Computed values

At the PET-OMAD-S (machine-learned potential) level, Ag3Zn3Ga2 (C2/m) (remark: doubtful: it relaxed to a cell whose proportions differ from the given one's by over 8%) shows a formation energy from the elements of -0.03 eV/atom. At the HSE06 level, a neutral Bi interstitial (Bi_i) in CsRbCa2Bi2 (P4mm) (24-atom simulation cell) (remark: doubtful) shows a calculated width of the largest electronic gap close to EF of 0.443 eV.